[scalar-relativistic CCSD(T)] single gas-phase pair of neutral Fe and Cu atoms, vs. E_cm, classical scattering on the repulsive part of V(r), lowest state found (remark: not checked against measurements; less sure, as one determinant describes the pair poorly): momentum-transfer cross section at 100 eV = 3.29 Å², momentum-transfer cross section at 300 eV = 2.01 Å², momentum-transfer cross section at 1000 eV = 1.07 Å², momentum-transfer cross section at 3000 eV = 0.566 Å²
[scalar-relativistic ωB97M-V] single gas-phase pair of neutral Ga and I atoms, vs. E_cm, classical scattering on the repulsive part of V(r), lowest state found (remark: not checked against measurements): momentum-transfer cross section at 100 eV = 4.69 Å², momentum-transfer cross section at 300 eV = 2.96 Å², momentum-transfer cross section at 1000 eV = 1.66 Å², momentum-transfer cross section at 3000 eV = 0.867 Å²
[scalar-relativistic ωB97M-V] an isolated pair of neutral Ca and In atoms, lowest electronic state found, classical scattering by the repulsive part of the potential, by centre-of-mass energy (remark: not checked against measurements): momentum-transfer cross section at 100 eV = 4.58 Å², momentum-transfer cross section at 300 eV = 2.67 Å², momentum-transfer cross section at 1000 eV = 1.40 Å², momentum-transfer cross section at 3000 eV = 0.700 Å²
[scalar-relativistic Hartree-Fock] single gas-phase pair of neutral Co and Te atoms, vs. E_cm, classical scattering on the repulsive part of V(r), lowest state found (remark: not checked against measurements): momentum-transfer cross section at 100 eV = 4.54 Å², momentum-transfer cross section at 300 eV = 2.84 Å², momentum-transfer cross section at 1000 eV = 1.52 Å², momentum-transfer cross section at 3000 eV = 0.802 Å²
[scalar-relativistic MP2] single gas-phase pair of neutral B and Cs atoms, vs. E_cm, classical scattering on the repulsive part of V(r), lowest state found (remark: not checked against measurements): momentum-transfer cross section at 100 eV = 3.11 Å², momentum-transfer cross section at 300 eV = 1.66 Å²
[scalar-relativistic LDA] an isolated pair of neutral Mg and Ca atoms, lowest electronic state found, classical scattering by the repulsive part of the potential, by centre-of-mass energy (remark: not checked against measurements): momentum-transfer cross section at 100 eV = 3.19 Å², momentum-transfer cross section at 300 eV = 1.61 Å², momentum-transfer cross section at 1000 eV = 0.718 Å², momentum-transfer cross section at 3000 eV = 0.304 Å²
[scalar-relativistic PBE0] single gas-phase pair of neutral I and Os atoms, vs. E_cm, classical scattering on the repulsive part of V(r), lowest state found (remark: not checked against measurements): momentum-transfer cross section at 100 eV = 5.77 Å², momentum-transfer cross section at 300 eV = 3.80 Å², momentum-transfer cross section at 1000 eV = 2.19 Å², momentum-transfer cross section at 3000 eV = 1.23 Å²
[scalar-relativistic Hartree-Fock] single gas-phase pair of neutral Kr and Sb atoms, vs. E_cm, classical scattering on the repulsive part of V(r), lowest state found (remark: not checked against measurements): momentum-transfer cross section at 100 eV = 5.46 Å², momentum-transfer cross section at 300 eV = 3.31 Å², momentum-transfer cross section at 1000 eV = 1.82 Å², momentum-transfer cross section at 3000 eV = 0.946 Å²